| Formula | Symmetry | System | expt. | Theory | Remark | Result |
|---|---|---|---|---|---|---|
| CdO | Fm3̄m, cubic | - | Debye temperature = 255 K (NaCl type, 298 K, diffraction, X-ray Debye-Waller factors) | r²SCAN | - | polycrystalline P-wave velocity 5.188 km/s; polycrystalline shear wave velocity 2.551 km/s; θ_D from the mean sound velocity 362.5 K |
| SnGeSiN4 | Pm | C substituting for N (site 8 of 8), 12.5% C | - | vdW-DF-cx | - | total spin magnetic moment of the cell 1 Bohr magnetons; maximum atom-resolved spin moment 0.569 Bohr magnetons |
| Sc₂InN₃ | P3̄m1, trigonal | neutral N vacancy (V_N) (next to 6 Sc), in-plane biaxial strain of +3%, (0001) orientation (pseudocubic {111}), 24-atom simulation cell | - | r²SCAN | - | calculated electronic gap between occupied and empty levels 0.000 eV |
| PdNiGe₂ (100) surface | Pmn2₁, orthorhombic | thickness t = 5.3 Å | - | RPBE | - | DOS within ~0.4 eV of E_F 0.494 states/eV per atom |
| Cd2Zn3S4Se | R3m | (11-20) surface, 7.9 Å film | - | Stillinger-Weber (force field) | - | surface energy per unit area 1.0 J/m^2 |
| SnGe₄SiN₈ | C2/m, monoclinic | neutral antisite Si on the Ge sublattice (Si_Ge) (6-fold site), 28-atom cell, chemical potentials of the pure elements | - | LDA | doubtful: it includes the strain energy of another functional's geometry | energy of formation -2.6 eV |
| HfZrS₄ | C2/m, monoclinic | two-dimensional crystal, 1 monolayer | - | PBE+D3(BJ) | doubtful | electron band mass 0.47 m0 |
| Al₂ZnO₄ spinel | - | - | - | r2SCANh | - | calculated energy gap 5.4 eV |
| MgZnO₂ (101̄0) surface | R3̄m, rhombohedral | thickness t = 3.5 Å | - | PBE+D3(BJ) | doubtful: it includes the strain energy of another functional's geometry | surface energy per unit area 1.8 J/m^2 |
| luzonite AlGa3As4 | P-43m | - | - | GFN1-xTB (tight binding) | - | volume per atom 23 Å³/atom |
| wurtzite InSb (112̄0) surface | P6₃mc, hexagonal | thickness t = 7.0 Å | InSb (cubic, F-43m): electron affinity = 4.59 eV | HSE06 | - | electron affinity χ 4.0 eV |
| TaNbC₂ | P3̄m1, trigonal | neutral N at an interstitial site (Nᵢ), 32-atom cell, chemical potentials of the pure elements | - | PET-MAD-S 1.6 (machine-learned potential) | - | energy of formation 2.2 eV |
| GaAl₅Sb₆ | Pm, monoclinic | Sn substitutional on Al (Sn_Al) (site 2 of 5), 1/10 substitution | - | PBEsol | - | a-axis lattice constant 7.615 Å; cell length b 4.393 Å; c lattice constant 10.71 Å; mean dopant–neighbour distance over the 4 closest atoms 2.852 Å; relative change in volume per atom 2.226 % |
| Cd₂SSe (112̄0) surface | R3̄m, rhombohedral | thickness t = 7.8 Å | - | PBEsol | doubtful: the gap is so narrow that the bands may be crossed or inverted | calculated energy gap 0.1 eV |
| CdZnSSe | P3m1 | (11-20) surface, 6.2 Å film | - | PW91 | doubtful: it includes the strain energy of another functional's geometry | surface energy per unit area 0.4 J/m^2 |
| TiNbCoRu | Imma, orthorhombic | - | - | PBE | - | magnetic moment per atom 0.4 Bohr magnetons per atom |
| Al₂O₃ (112̄0) surface | R3̄, rhombohedral | thickness t = 9.6 Å | - | PBE | - | VBM depth below vacuum 7.3 eV |
| KNa₂AsO₄ | I4̄2m, tetragonal | Si substitutional on As (Si_As), 1/4 substitution | - | PBE+D3(BJ) | doubtful: it includes the strain energy of another functional's geometry | ΔE_sub -2.5 eV |
| hcp Fe | P63/mmc | - | - | PBEsol | doubtful | DOS within ~0.4 eV of E_F 1.246 states/eV per atom |
| Sc₃Zn₂InO₈ | Cm, monoclinic | neutral Sc vacancy (V_Sc) (site 1 of 3), 28-atom cell, chemical potentials of the pure elements | - | PBEsol | - | energy of formation 12.1 eV |
| HfZrN₂ (112̄0) surface | P6̄m2, hexagonal | thickness t = 7.9 Å | - | vdW-DF-cx | - | DOS within ~0.2 eV of E_F 0.526 states/eV per atom |
| TiVSi₄ | F222, orthorhombic | - | - | PBEsol | - | volume per atom 13 Å³/atom |
| YTeF (112̄0) surface | R3̄m, rhombohedral | thickness t = 4.1 Å | - | PBEsol | - | surface energy per unit area 0.4 J/m^2 |
| Au₂Cu₃ | C2/m, monoclinic | - | - | PBEsol | - | DOS within ~0.2 eV of E_F 0.273 states/eV per atom |